1. Ga-substituted diamond (Fd-3m, Ga/(Ga+C) = 1.56%, Ga content 2.8×10²¹ cm⁻³), periodic array of neutral dopants, at the undoped r2SCAN lattice, no spin-orbit coupling: TASK on r2SCAN geometries (remark: not checked against measurements; its carriers are neither clearly free nor bound) shift of the conduction band edge on doping (aligned at the host's cores) 0.093 eV, spectral weight kept by the conduction band edge 92 %, share of the conduction band edge on Ga 2.5 %
2. cubic BN (F-43m) doped with Zn on 6.25% of the B sites (5.3×10²¹ cm⁻³), periodic array of neutral dopants, at the undoped r2SCAN lattice, no spin-orbit coupling: TASK on r2SCAN geometries (remark: not checked against measurements; its carriers are neither clearly free nor bound) shift of the conduction band edge on doping (aligned at the host's cores) 0.253 eV, spectral weight kept by the conduction band edge 92 %, share of the conduction band edge on Zn 9.8 %
3. Zn2SnO4 (P4122), with 12.5% of Zn replaced by Al (3.1 × 10^21 cm^-3), periodic array of neutral dopants, site beside 6 O, at the undoped r2SCAN lattice, no spin-orbit coupling: DFT (r2SCAN) (remark: not checked against measurements) shift of the conduction band edge on doping (aligned at the host's cores) -0.178 eV, spectral weight kept by the conduction band edge 99 %, share of the conduction band edge on Al 2.2 %
4. Si (Fd-3m) with Mg on 3.12% of the Si sites (1.5×10²¹ cm⁻³), periodic array of neutral dopants, at the undoped r2SCAN lattice, no spin-orbit coupling: HSE06 on r2SCAN geometries (remark: not checked against measurements; its carriers are neither clearly free nor bound) shift of the conduction band edge on doping (aligned at the host's cores) 0.126 eV, spectral weight kept by the conduction band edge 93 %, share of the conduction band edge on Mg 1.3 %
5. 2H-MoSe2 (P63/mmc) substitutionally doped with tin to 6.7×10²⁰ cm⁻³ (4.17% of the molybdenum sites), bulk layered crystal, periodic array of neutral dopants, at the undoped r2SCAN+rVV10 lattice, no spin-orbit coupling: LAK on r2SCAN+rVV10 geometries (remark: not checked against measurements) shift of the conduction band edge on doping (aligned at the host's cores) -0.002 eV, spectral weight kept by the conduction band edge 80 %, share of the conduction band edge on Sn 1.7 %, spin splitting of the conduction band edge (minority minus majority) 0.126 eV
6. 2H-WSe2 (P63/mmc) substitutionally doped with germanium to 6.7×10²⁰ cm⁻³ (2.08% of the selenium sites), bulk layered crystal, periodic array of neutral dopants, at the undoped r2SCAN+rVV10 lattice, no spin-orbit coupling: r2SCAN on r2SCAN+rVV10 geometries (remark: not checked against measurements) shift of the conduction band edge on doping (aligned at the host's cores) 0.017 eV, spectral weight kept by the conduction band edge 97 %, share of the conduction band edge on Ge 0.2 %
7. 3C-SiC (F-43m) with Zn on 6.25% of the Si sites (3.0×10²¹ cm⁻³), periodic array of neutral dopants, at the undoped r2SCAN lattice, no spin-orbit coupling: HSE06 on r2SCAN geometries (remark: not checked against measurements; its carriers are neither clearly free nor bound) shift of the conduction band edge on doping (aligned at the host's cores) 0.295 eV, spectral weight kept by the conduction band edge 93 %, share of the conduction band edge on Zn 4.5 %